rev-vdW-DF2 gives the band of the scissor of AsH2 bonded to Ge (one mode per cell) at the reacting site after the step AsH3(g) → AsH2* + H* (at neighbouring atoms of two dimers in one row (bare Ge and bare Ge)) on pristine Si(001)(2×1) (2.4 nm² cell) (remark: not checked against measurements; the product may have lower forms) an integrated IR absorption intensity per cell, polarised along the surface normal of 0.1 km/mol.
r2SCAN+rVV10 gives the band of the O-H stretch of weakly hydrogen-bonded OH bonded to two Al and Hf (2 modes per cell) at the reacting site after the step O-H* + O-HfCl3* → (O)2HfCl2* + HCl (earlier: HfCl4 binds at O-H and loses Cl as HCl) on hydroxylated α-Al2O3(0001), with 15.3 bridging OH per nm² (1.4 nm² cell) (remark: not checked against measurements; the product may have lower forms) an integrated IR absorption intensity per cell, polarised along the surface normal of 45 km/mol.
rev-vdW-DF2 gives the band of the antisymmetric N-H stretch of weakly hydrogen-bonded NH2 bonded to Si (4 modes per cell) at the reacting site after the step N-H* + MoF6 → N-MoF5* + HF on (0001) face of beta-Si3N4 carrying 6.0 NH2 sites and 6.0 NH sites per nm² (1.5 nm² cell) (remark: not checked against measurements; the product may have lower forms) an integrated IR absorption intensity per cell, polarised along the surface normal of 13 km/mol.
r2SCAN+rVV10 predicts that the band of the symmetric N-H stretch of NH2 bonded to Hf (one mode per cell) at the reacting site after the step O-HfCl3* + NH3 → O-HfCl2(NH2)* + HCl (earlier: HfCl4 binds at O-H and loses Cl as HCl) on α-cristobalite SiO2(101) surface with 4.9 single silanol groups per nm² (1.6 nm² cell) (remark: not checked against measurements; the product may have lower forms) has an integrated IR absorption intensity per cell, polarised along the surface normal of 1.6 km/mol.
DFT-PBEsol predicts that the band of the Si-Si stretch of SiH3 bonded to Si (one mode per cell) at the reacting site after the step Si2H6(g) → Si2H5* + H* (at neighbouring atoms of two dimers in one row (bare Ge and bare Ge)) on pristine Ge(001)(2×1) (2.6 nm² cell) (remark: not checked against measurements; the product may have lower forms) has an integrated IR absorption intensity per cell, polarised along the surface normal of 1.2 km/mol.
DFT-PBEsol predicts that the band of the bend of OH bonded to two Hf (the highest in wavenumber of 3 such; one mode per cell) at the reacting site after the step OH* + EtSH → SEt* + H2O on hydroxylated m-HfO2(-111) with 2.3 terminal and 2.3 bridging OH groups per nm² (1.3 nm² cell) (remark: not checked against measurements; the product may have lower forms) has an integrated IR absorption intensity per cell, polarised along the surface normal of 0.6 km/mol.
r2SCAN+rVV10 predicts that the band of the in-plane vibration of H bonded to three Ru (the lower in wavenumber of 2 such; one mode per cell) at the reacting site after the step EtSH → SEt* + H* (EtSH dissociates at a bond to H) on bare Ru(0001) (1.0 nm² cell) (remark: not checked against measurements; the product may have lower forms) has an integrated IR absorption intensity per cell, polarised along the surface normal of 0.0 km/mol.